fergusonite YNbO4 was studied in r2SCAN meta-GGA, where its mean nearest-neighbour (NN) distance of niobium for a coordination number of 4 equals 1.886 Å.

La1 Nb1 O8 Ta1 Y1 in C2, no. 5 was studied in DFT (PBEsol), where its mean nearest-neighbour (NN) distance of niobium for a coordination number of 4 equals 1.894 Å and its mean nearest-neighbour (NN) distance of tantalum for a coordination number of 4 equals 1.912 Å.